Ag₅SbO₄Se (space group P4/nmm, #129) (at the lattice parameters of Ag₅PO₄Se) was studied in rSCAN, where its calculated band gap equals 0.00 eV.
CuSbN₂ (space group I4̄2d, #122) was studied in PET-OMAD-S (machine-learned potential), where its K_0 equals 135 GPa.